Simulation summary

At the r2SCAN level, a missing oxygen atom with 2 added fluorine atoms near the interface of Al2O3 with the cation-terminated In0.5Ga0.5As(001) substrate (d = 0.1 Å into In0.5Ga0.5As, measured from interface 1 (Al2O3 on the upper, cation-terminated (001) face of In0.5Ga0.5As)) (remark: one site in one model; shallow levels aren't counted; a nearby site is lower; a lower state of another sort isn't counted) shows a stable charge across the gap of In0.5Ga0.5As of 0.00 e.